Crystal & Space group & Theory & Result \\
\hline
K$_{4}$AuBrCl$_{2}$ & P2/m & r2SCAN+rVV10 & K–Cl nearest-neighbor distance 3.13 angstrom; K–Br nearest-neighbor distance 3.25 angstrom; K–Au nearest-neighbor distance 3.27 angstrom \\
Cs$_{2}$NpBr$_{5}$Cl & I4mm & r2SCAN+rVV10 & Np–Cl nearest-neighbor distance 2.59 angstrom; Np–Br nearest-neighbor distance 2.76 angstrom; Cs–Br nearest-neighbor distance 3.85 angstrom \\
Nb$_{6}$FeAs$_{2}$ & P$\bar{6}$2m & r²SCAN & Nb–Fe nearest-neighbor distance 2.46 angstrom; Nb–As nearest-neighbor distance 2.71 angstrom \\
Zr$_{6}$Cu$_{7}$Zn$_{16}$ & Fm$\bar{3}$m & r²SCAN & Cu–Zn nearest-neighbor distance 2.45 angstrom; Zr–Zn nearest-neighbor distance 2.87 angstrom \\
NaV3F10 & C2/c & r2SCAN+U & V–F nearest-neighbor distance 1.81 angstrom; Na–F nearest-neighbor distance 2.11 angstrom \\
C$_{4}$H$_{2}$Cl$_{2}$O$_{3}$ & P$\bar{1}$ & r2SCAN+rVV10 & H–O nearest-neighbor distance 0.98 angstrom; C–H nearest-neighbor distance 1.09 angstrom; C–O nearest-neighbor distance 1.21 angstrom; distance between nearest carbon atoms 1.34 angstrom; C–Cl nearest-neighbor distance 1.68 angstrom \\
K & Fm-3m & r²SCAN & distance between nearest potassium atoms 4.77 angstrom \\
FeNi2 & I41/amd & r²SCAN & Fe–Ni nearest-neighbor distance 2.47 angstrom; distance between nearest nickel atoms 2.49 angstrom \\